When an F atom (in C2F3O; bonded to C; one of 3 alike) of reacted CF3COOH (split into OH (on Co and Si) and C2F3O (on Co and Si)) on bare CoSi2(111), ending in a Si-Co-Si trilayer (coverage 0.91 per nm²) is calculated with PBEsol ΔSCF on r²SCAN+rVV10 geometries (remark: its lab check passed, but had no case like this; other products may be lower), the F 1s binding energy (referenced to the Fermi level, calibrated to one measured line) is 687.14 eV.
When TiN(001)/m-ZrO2(010)/TiN(001) stack with 5.5 excess O nm⁻² and an interstitial H (interface 1, 2.0 Å from the electrode's surface plane, 9.2×10¹³ /cm²) is calculated with PBEsol (remark: one site in one model), the Bader electrons gained by the electrode from the defect is 0.34 and the Bader charge of the H atom is 0.59 e.
When indium incorporated on the silicon sublattice (In_Si) in β-Si3N4 in No. 176 (In relaxed into a vacancy–In_i-like complex with q = -3, phonon–electron scattering omitted, directional avg.) is calculated with HSE06 (partly with r²SCAN force constants) + T-matrix and Boltzmann transport (remark: the same calculation in r2SCAN missed its lab check on dopants that give free carriers; the defect's scattering is probably a little low; rough, as it's largely extrapolated to long waves; this method makes the pure crystal's conductivity far too high), the phonon thermal conductivity at 300 K and a defect density of 1 × 10²¹ cm⁻³ is 19.7 W m-1 K-1.
When ZrO2:Te (Pca2₁, Te on 3.12% of cation sites) (stress-free, single Zr31TeO64 special quasirandom structure, collective polarization reversal through the nonpolar tetragonal intermediate) is calculated with LDA (remark: not checked against measurements), the polarisation switching barrier is 43.7 meV per formula unit, the energy of the switched state relative to the initial state, with the dopant sites unchanged is 0.2 meV per formula unit and the ½ΔP on switching, c-axis component is 54.4 μC/cm².
We ran ωB97M-V//r²SCAN+rVV10 on a full inhibitor layer of methanesulfonic acid (bound by MeSO3H + OH* → CH3SO3* + H2O) on amorphous Al2O3 with 7.2 OH per nm² (1.11 nm² cell, 3.6 molecules per nm²) (remark: r2SCAN+rVV10 missed its lab check on layers' densities and losses; one patch of a glass that a learned potential made; the slab has a lower form) and found that its reaction energy per molecule, averaged over the layer is -1.08 eV and its reaction energy for returning the most weakly bound molecule to the layer is -0.83 eV.
We ran ωB97M-V/SMD//B3LYP-D4 on ethylenediamine-assisted hydrolysis of the Si–N bond in the silicon nitride cluster model Si(NHSiH3)2(OH)-NHSiH3 in aqueous solution (3 additional explicit water molecules, 1 M etchant, associative mechanism) (remark: this method missed its lab check) and found that its ΔGPC relative to isolated reactants (T = 25 °C) is -6.6 kJ/mol.
When Lu-substituted Al0.83Sc0.17N in the rocksalt structure (Lu cation-site fraction 4.17%) (zero stress, one Al38Sc8Lu2N48 special quasirandom structure (SQS)) is calculated with r²SCAN+rVV10, the effective coordination number of N is 5.8 and the average length of bonds to N is 2.072 Å.
When one CH4 molecule in P-doped silica glass (PSG, atomic P/Si = 1/8, Si32P4O74 supercell) (in the ring of 9 Si, 1 P and 10 O forming one cell's limiting constriction, whose centre lies 2.12 Å from the nearest atom of the undistorted network, shortest contact 2.07 Å for H···O) is calculated with r²SCAN+rVV10 (remark: the glass is a bond-switching model), the length of the diffusive jump over the energy barrier is 1.9 Å, the largest net host-atom displacement for the hop across the barrier is 1.1 Å, the energy barrier for that single jump from its higher-energy side at coarser settings is 0.18 eV and the ΔE‡ for that one hop from the deeper to the shallower site (coarser settings) is 0.31 eV.
We ran B3LYP-D4/C-PCM on the second transition state in the aqueous oxidation of the Si-Si bond of SiH2(OH)-Si(SiH3)3 (a cluster model of silicon) by H2O2 (3 further explicit waters, etchant at 1 mol/L, multistep oxidation; at this point: 2 H transfers) and found that its interatomic distance r(Si-Si) for the bond to the departing group is 2.393 Å and its magnitude of the imaginary wavenumber is 440 cm⁻¹.
When HfCl4 adsorbed on α-cristobalite SiO2(101) with 4.9 Cl per nm² (coverage 0.61 per nm², intact) is calculated with r²SCAN+rVV10, the E_def,surf is 0.04 eV, the E_def(adsorbate) is 0.10 eV, the adsorbate-surface interaction energy relative to the deformed fragments is -0.51 eV, the dispersion component of the adsorption energy from the nonlocal correlation functional is -0.33 eV, the change in zero-point energy upon adsorption is 0.01 eV and the harmonic wavenumber of the highest-frequency adsorbate mode is 390 cm⁻¹.
We ran B3LYP-D4/C-PCM on the first transition state in the aqueous cleavage of the Si-O bond of SiF3-OSi(OH)3 (a cluster model of SiO2) by NH2O⁻ (3 further explicit waters, etchant at 1 mol/L, associative path; at this point: Si-O forms and H transfer) and found that its Si(central)–O(leaving) bond length is 1.603 Å, its magnitude of the imaginary wavenumber is 180 cm⁻¹, its forming Si–O bond distance is 2.202 Å and its angle between the incoming and leaving groups at the reaction center is 87 deg.
We ran PBEsol on BaPtSi in No. 198 (r2SCAN-optimized geometry) and found that its average Fermi velocity is 4.90 ×10⁵ m/s.
When monoclinic (P21/c) HfO2 with Mg on 3.12% of the cation sites and compensating vacancies on 1.56% of the O sites (clamped to the polar phase's (111) plane at +2% biaxial strain, in its own lowest orientation, one quasi-random Hf31MgO63 cell) is calculated with PBEsol (remark: not checked against measurements), the computed bandgap (counting any defect levels) is 3.8 eV.
We ran rev-vdW-DF2 on SiCH3 adsorbed on Co(0001) and found that its net Bader charge of the adsorbate is 0.44 e, its ΔWF on adsorption, 0.85 nm² per adsorbate is -0.66 eV and its highest adsorbate normal-mode frequency (harmonic approximation) is 3027 cm⁻¹.
When C on O's site in beta-Ga2O3 in C2/m (charge -1, at a 3-fold site of O, Cs symmetry, atom: the defect's C, with 3 Ga as neighbours) is calculated with r2SCAN, the Einstein frequency along the stiffest axis (all other atoms fixed) is 862 cm⁻¹, the single-atom vibrational frequency along the axis of intermediate stiffness with all other atoms frozen is 816 cm⁻¹ and the Einstein wavenumber along the softest principal axis (all other atoms fixed) is 346 cm⁻¹.
When a C atom (bonded to 3 H and C; one of 2 alike) of intact adsorbed AlMe2(OiPr) on bare Si(100), with buckled dimers (p(2×2)) (coverage 0.85 per nm²) is calculated with r²SCAN+rVV10 (remark: at best metastable, as a reacted form is lower), the carbon–hydrogen bond length is 1.09 Å, the internuclear distance of the carbon-carbon bond is 1.51 Å and the perpendicular height above the outermost heavy atom of the adsorbate-free substrate is 2.0 Å.
We ran r2SCAN on a Zn atom (with a share of the trapped electrons; neighbours O at 1.97, 2.01 and 2.03 Å; nearest metal In at 2.56 Å; 4.76 Å from the defect) at interstitial H (charge -1; as a hydroxyl; nearest metals In at 2.2 Å, Zn at 2.4 Å, Zn at 2.5 Å, In at 2.5 Å and In at 2.9 Å) in amorphous In-Ga-Zn oxide (In:Ga:Zn = 5:1:6) (remark: not checked against measurements; a learned potential made the glass; metals trap two of the electrons, and in HSE06 such forms are almost never as stable as charge +1; includes a lasting rearrangement of the glass; without the cell's charged background, about 0.2 eV higher per unit of positive charge; with the core hole its sign may differ) and found that its initial-state chemical shift of the Zn 1s binding energy from its mean in the defect-free film is 0.71 eV and its defect-induced initial-state shift in the Zn 1s binding energy of the same atom is 0.18 eV.
We ran ωB97X-D3(BJ) on gaseous WHCl3⁺ (doublet, cation of: trichlorohydridotungsten) and found that its largest Cl–W–H bond angle is 101 deg.
We ran r²SCAN+rVV10 on the reaction N-H* + MoO2Cl2 → N-MoO2Cl* + HCl (first ligand exchange) on GaN(10-10) fully covered by NH2 on the top Ga sites and H on the top N sites, one per site (0.99 nm² surface cell) and found that its ZPE shift of the forward reaction barrier, from the adsorbed state is -0.05 eV, its ZPE correction to the apparent activation barrier, measured from the separated reactants is -0.05 eV, its zero-point energy correction to the adsorption energy before reaction is 0.00 eV and its ΔZPE of reaction (separated reactants → separated products) is -0.14 eV.
When an O atom (bonded to 3 In and 1 Ga; to 2 In and 1 Ga without the defect; 3.90 Å from the defect) at an O vacancy (charge 0; the missing O was bonded to 3 In; nearest metals In at 1.9 Å, In at 2.1 Å, In at 2.4 Å, Ga at 3.3 Å and Ga at 3.6 Å) in low-density amorphous structure of InGaZnO4 at 4.75 grams per cubic centimetre is calculated with r2SCAN (remark: such values missed their lab check; a learned potential made the glass), the oxygen-17 quadrupolar coupling C_Q is 3.26 MHz and the EFG asymmetry parameter η is 0.47.
We ran ωB97M-V//ωB97X-D3(BJ) on the gas-phase dissociative electron attachment e⁻ + Hthd → (CH3)3CCCHC(O)C(CH3)3 + OH⁻ (parent molecule: 2,2,6,6-tetramethyl-3,5-heptanedione (enol)) (remark: not checked against measurements) and found that its minimum energy thermochemically required for the reaction at 0 K is 3.48 eV.
We ran B2GP-PLYP-D3(BJ)//ωB97X-D3(BJ) on the gas-phase ion-pair formation e⁻ + Mg(NH2)(NEt2) → Mg(NEt2)⁺ (rearranged) + NH2⁻ + e⁻ (remark: not checked against measurements) and found that its minimum energy thermochemically required for the reaction at 0 K is 9.52 eV.
We ran RPBE//rev-vdW-DF2 on SiCl adsorbed on Si-terminated tetragonal MoSi2(112) precovered with 12.1 O per nm² (1.24 nm² cell) (remark: the same calculation in rev-vdW-DF2 missed its lab check on clean surfaces; the surface itself rearranges; the layer rearranges into a lower form than its reference; may include a further rebuilding of the surface) and found that its E_f [SiH4(g)/HCl(g)/H2(g) reference] is 0.30 eV and its change in E_ads with respect to the pristine surface (positive = less strongly bound) is 0.92 eV.
We ran HSE06 on arsenic at an interstitial site (As_i) in GeSi3 in No. 115 (ordered alloy, elemental reference states for all atomic chemical potentials) (remark: a lower state may be missing; not checked against measurements) and found that its defect formation enthalpy with the Fermi energy at midgap is 3.76 eV, its energetically most favorable charge state, Fermi level halfway between VBM and CBM is 1 e, its E_f(q = +1, EF = E_VBM) is 3.29 eV, its E_f(q = 0, EF = E_VBM) is 3.76 eV and its E_f(q = -1, EF = E_VBM) is 4.35 eV.
We ran PBEsol on copper volume diffusion in crystalline fcc aluminum (remark: the same calculation in r2SCAN missed its lab check) and found that its overall diffusion activation energy (migration plus any defect formation) is 1.34 eV.
We ran ωB97M-V//PBE0-D3(BJ) on the gas-phase reaction BiMe3 + NH3 → BiMe2(NH2) + CH4 (remark: not checked against measurements; the barrier from the reactants' complex may be much higher) and found that its one-step barrier height in enthalpy at 298 K with respect to the free reactants is 178.1 kJ/mol, its GTS − ΣG(separated reactants) at 298 K and 1 bar, one step is 218 kJ/mol, its GTS − ΣG(separated reactants) at 500 K and 1 bar, one step is 245 kJ/mol and its GTS − ΣG(separated reactants) at 700 K and 1 bar, one step is 272 kJ/mol.
We ran r²SCAN with HSE06 band edges on Si on O's site in Dy2O3 in Ia-3 (with chemical potentials relative to the elements of 0 eV for Si and 0 eV for O) (remark: an unsure finite-size correction; the guest's 4f shell is frozen; not checked against measurements) and found that its E_f(q = +6, EF = E_VBM) is -8.91 eV, its E_f(q = +5, EF = E_VBM) is -6.86 eV, its E_f(q = +4, EF = E_VBM) is -4.76 eV and its defect formation enthalpy with the Fermi energy at midgap is 6.14 eV.
We ran r2SCAN on amorphous TiN (remark: not checked against measurements; a learned potential made the glass) and found that its density is 4.77 g/cm³ and its rough bulk modulus is 200 GPa.
We ran binary-encounter-Bethe (BEB) theory on Hartree-Fock orbitals with an ωB97M-V threshold on gaseous Rh(thd) (name: (2,2,6,6-tetramethyl-3,5-heptanedionato)rhodium) (remark: not checked against measurements; Hartree-Fock's electronic state may differ from DFT's; a ground state's spin is unsure; spin-contaminated) and found that its Maxwellian-averaged ionization rate coefficient at an electron temperature of 2 eV is 1.3e-15 m³/s, its Maxwellian-averaged ionization rate coefficient at an electron temperature of 3 eV is 8.1e-15 m³/s, its Maxwellian-averaged ionization rate coefficient at an electron temperature of 5 eV is 4.7e-14 m³/s and its Maxwellian-averaged ionization rate coefficient at an electron temperature of 10 eV is 2.4e-13 m³/s.
When CsCl-type RhAl(110) with 8.0 F atoms per nm², deposited at random and annealed (mean of 2 samples, 100 Å² surface cell) is calculated with LAK + Boltzmann transport (remark: the same calculation in r2SCAN missed its lab check on pure metals; a wider cell would probably scatter more), the 1 − p, with p the Fuchs specularity parameter (0 for specular reflection) is 0.381, the direction-averaged (ρ − ρ_bulk)·d per surface of a thick film is 11.17 μΩ cm nm, the Δρ·d per surface, thick-film limit, I ∥ [001] is 13.24 μΩ cm nm and the Δρ·d per surface, thick-film limit, I ∥ [1-10] is 9.22 μΩ cm nm.
We ran r²SCAN+rVV10 on the reaction Si-CH3 + H2 → Si-H + CH4 of one molecule with one Si-CH3 bond in methyl-terminated OSG (SiCOH) with Me/Si = 1.0 (Si22C22O33H66 cell) (single site chosen for a low-energy transition state: bond length 1.85 Å, Si under attack with 2 O and 2 C neighbors, departing C with 3 H and 1 Si neighbors and angles to the bond of 111°, 111° and 113°) (remark: barely checked against measurements; the glass is a bond-switching model; other bonds change too; probably about 0.2 eV too low, to judge by coupled cluster on molecules) and found that its energy of the activated complex relative to the free gas and the bare glass is 2.82 eV and its barrier to reaction from the molecule's energetically most favourable state beside the bond is 2.90 eV.
When gaseous BClI (name: chloroiodoboron) is calculated with ωB97X-D3(BJ), the harmonic wave number ν̃ of vibration 1 of 3 in order of increasing energy is 197 cm⁻¹, the harmonic wave number ν̃ of vibration 2 of 3 in order of increasing energy is 548 cm⁻¹ and the harmonic wave number ν̃ of vibration 3 of 3 in order of increasing energy is 943 cm⁻¹.